According to PET-OMAD-S (machine-learned potential), tellurium-site bismuth (site 2 of 3) in ordered Cd$_{0.25}$Hg$_{0.75}$Te (Pmn2$_{1}$, orthorhombic) (1 in 16) has a substitution energy of 1.11 eV. At the PBEsol level, lanthanum-site yttrium in LaIrAl$_{6}$ (P4/mmm, tetragonal) (1 in 4) shows a substitution energy of 0.47 eV. According to optPBE-vdW, Se substituting for S in Y8BTe4S3 (R-3m) (1 in 6) (remark: doubtful: it includes the strain energy of another functional's geometry) has a substitution energy of 0.72 eV. According to r2SCAN, Ca substituting for Cr in C40 CrSi2 (P6222) (1 in 9) has a substitution energy of 4.70 eV. According to WC, Re substituting for Zn in chalcopyrite ZnGeAs2 (I-42d) (1 in 8) (remark: doubtful: it includes the strain energy of another functional's geometry) has a substitution energy of 2.81 eV. According to HSE06, silicon-site aluminum (site 5 of 6) in Ti$_{3}$VSi$_{8}$ (C2, monoclinic) (1 in 24) has a substitution energy of -0.06 eV. According to PET-OMAD-S (machine-learned potential), aluminum-site lead (next to 5 Al, 4 Co and 1 Sc) in ScCo$_{4}$Al$_{8}$ (Immm, orthorhombic) (1 in 16) has a substitution energy of 1.79 eV. According to r2SCAN, tellurium-site antimony (site 3 of 4) in Mg$_{3}$Zn$_{5}$Se$_{4}$Te$_{4}$ (Pm, monoclinic) (1 in 8) (remark: doubtful) has a substitution energy of 1.91 eV. According to HSE06, silicon-site zinc (4-fold site) in Mo$_{2}$CoNiSi$_{2}$ (R3m, rhombohedral) (1 in 8) (remark: doubtful: it includes the strain energy of another functional's geometry) has a substitution energy of 0.84 eV. According to MACE-MPA-0 (machine-learned potential), germanium-site boron in Ag$_{2}$ZnGeSe$_{4}$ (I$\bar{4}$, tetragonal) (1 in 5) has a substitution energy of 1.00 eV. At the LDA level, germanium-site iridium in Bi$_{2}$Ge$_{3}$O$_{9}$ (P6$_{3}$/m, hexagonal) (1 in 6) (remark: doubtful: it includes the strain energy of another functional's geometry) shows a substitution energy of 4.56 eV. At the OFR2 level, scandium at a substitutional site in bcc Mo (1 in 32) (remark: doubtful: it includes the strain energy of another functional's geometry) shows a substitution energy of -0.19 eV.